We ran r2SCAN ΔSCF on r2SCAN+rVV10 geometries on a Ta atom (in C8H24N4Ta; bonded to 4 N, and to Ge of the surface) of reacted Ta(NMe2)5 (split into C8H24N4Ta (on Ge) and C2H6N (on Ge)) on p(2×2) asymmetric-dimer reconstruction of clean Ge(100) (coverage 0.78 per nm²) (remark: not checked against measurements; other products may be lower; less sure for a transition metal in a compound) and found that its initial-state part of the Ta 4f7/2 shift (relative to Ta bonded to 5 N in gaseous Ta(NMe2)5) is 1.65 eV.